First-principles data

Calculations on MnSnO4 (Cmmm, no. 65) with r2SCAN+U yield a bulk modulus of 221 GPa. Calculations on GdY2Mg3ZnTl2 (Amm2, no. 38) with r2SCAN meta-GGA yield a mean Bader basin volume (Gd) of 21.5 Å³, a mean Bader basin volume (Y) of 18.8 Å³, a mean Bader basin volume (Mg) of 9.1 Å³, a mean Bader basin volume (Zn) of 45.2 Å³ and a mean Bader basin volume (Tl) of 44.9 Å³. Calculations on YCrF6 (Fm-3m, no. 225) with r2SCAN+U yield a net magnetic moment of 0.0 μB/atom. Calculations on C6H6Li2O6 (C2/m, no. 12) with r2SCAN + SOC yield a valence spin splitting of 0.00 meV, a valence spin splitting coefficient α of 0.00 eV Å, a conduction spin splitting of 0.00 meV and a conduction spin splitting coefficient α of 0.00 eV Å. Calculations on La3Ir3Ga8 (Immm, no. 71) with r2SCAN meta-GGA yield a states at Fermi level with spin-orbit coupling of 0.53 per eV per atom. With r2SCAN+U, we obtain for CuCo2(PO4)2 (P-1, no. 2) an electron mass (at 3° from [110]) of 6.4 m_e and an electron mass (at 8° from [1−10]) of 11 m_e. Calculations on NaAgNpSe3 (Cmcm, no. 63) with r2SCAN+rVV10 yield a net magnetic moment of 0.0 μB/atom. With r2SCAN meta-GGA, we obtain for Na3CeY2S6 (C2/m, no. 12) a distance to the next valence band of its spin of 2.03 eV and a distance to the valence top of the other spin of 2.00 eV. With r2SCAN+rVV10, we obtain for ZrSnTe4 (Cmc21) a volume of 32 Å³/atom. Calculations on Ca2Ni3B6 (Cmmm) with r2SCAN meta-GGA yield a formation energy of -0.4 eV/atom. With r2SCAN+rVV10, we obtain for PtSe2 (platinum(IV) selenide) (Pbca, no. 61) a shear modulus of 19.5 GPa, a Young's modulus of 51.0 GPa, a Poisson ratio of 0.31, a density of 8.53 g/cm³, a hydrostatic bulk modulus of 30.4 GPa and a universal anisotropy index of 76. When PtSe2 (P-3m1) is measured, the density is 9.53 g/cm³. With r2SCAN+U, we obtain for NaPuO(PO4) (C2/c) an energy above hull of 36 meV/atom and a density of 5.41 g/cm³.